{"compound": "AlGaAs2(001) [zincblende (100)] covered by SrRuO3(010)", "method": "r2SCAN+rVV10", "minimum interfacial distance [Å]": 1.83, "interface dipole [eV]": 0.52}
{"compound": "RuP2(101) covered by LaOBr(001)", "method": "r2SCAN+rVV10", "work of separation [J m-2]": 0.50, "minimum interfacial distance [Å]": 2.69, "interface dipole [eV]": -0.22}
{"compound": "Hf on InGaAs2(001)", "method": "DFT-r2SCAN", "interfacial energy γ [J m-2]": -0.77}
{"compound": "Cr3Si/Si(110) interface, with H segregation", "method": "r2SCAN with HSE06 band edges", "remark": "this method failed its lab check", "φBn [eV]": 0.43, "φBp [eV]": 0.69}
{"compound": "interstitial F at the Al0.25Ga0.75N/GaN(0001) interface", "system": "2D concentration of 2.85×10¹⁴ atoms per cm²", "method": "DFT-HSE06", "segregation energy from bulk GaN [eV]": -0.16, "segregation energy from bulk Al0.25Ga0.75N [eV]": -0.06, "dopant energy in bulk Al0.25Ga0.75N relative to bulk GaN [eV]": -0.10}
{"compound": "MnCoSi on Si(111)", "method": "r2SCAN with HSE06 band edges", "remark": "this method failed its lab check", "φBn [eV]": 0.38, "φBp [eV]": 0.73}
{"compound": "trigonal Si3N4(10-10) covered by Hf(10-11)", "method": "r2SCAN+rVV10", "minimum interfacial distance [Å]": 2.08, "interface dipole [eV]": -1.86}
{"compound": "a-La0.5Sm0.5O1.09N0.27/Si interface", "method": "dielectric-dependent PBE0", "remark": "a learned potential made the glass; this method failed its lab check; 4f levels left out", "calculated Eg (insulator) [eV]": 3.402}
{"compound": "largely disordered BeZn/a-ZrO2 interface, with 7 interfacial O atoms per nm²", "method": "DFT-r2SCAN", "remark": "a learned potential made the glass", "work function of the separated electrode [eV]": 4.663}
{"compound": "ZnGeP2(110) covered by Bi(0001)", "method": "r2SCAN+rVV10", "minimum interfacial distance [Å]": 2.87, "interface dipole [eV]": -1.09}
{"compound": "Cu2CdGeSe4(001)/InGaP2(001) [zincblende (100)]", "method": "r2SCAN+rVV10 with HSE06 band edges", "valence-band offset (Cu2CdGeSe4 minus InGaP2) [eV]": -0.71, "conduction-band offset (Cu2CdGeSe4 minus InGaP2) [eV]": -1.66}
{"compound": "Pt/GaSb(110) interface", "method": "r2SCAN with HSE06 band edges", "remark": "this method failed a lab check: a barrier's change between two contacts on one III–V crystal; this method failed a lab check: a barrier's change between two nitrides or other such compounds on Si or Ge", "φBn [eV]": 0.41, "φBp [eV]": 0.13}